DFT results

RhPt (space group #166) was studied in r2SCAN, where its intraband plasma frequency equals 8.63 eV, its v_F,rms equals 5.04 ×10⁵ m/s, its ρ_0λ product equals 3.64 ×10⁻¹⁶ Ω m², its minimum plasma energy ħω_p equals 8.51 eV, its maximum Drude plasma frequency equals 8.87 eV and its resistivity–mean free path product along the best axis equals 3.64 ×10⁻¹⁶ Ω m².